Simulation summary

CoReTb (space group Imma, No. 74) was studied in r2SCAN, where its Γ-point spin-phonon shift equals 12 cm⁻¹ and its lowest Γ-point optical phonon frequency across both magnetic orders equals 74 cm⁻¹.